Calculated properties

At the PBE level, PdPtSbI [P3m1] (remark: doubtful: it relaxed to a cell whose proportions differ from the given one's by over 8%) shows an electronic DOS in a window of about ±0.2 eV centered on the Fermi energy of 0.393 states/eV per atom and a mean magnitude of the group velocity on the Fermi surface of 4.995 10⁵ m/s. According to PBE, AlLi [P-6m2, no. 187] has an electronic DOS in a window of about ±0.2 eV centered on the Fermi energy of 0.273 states/eV per atom and a mean magnitude of the group velocity on the Fermi surface of 9.582 10⁵ m/s.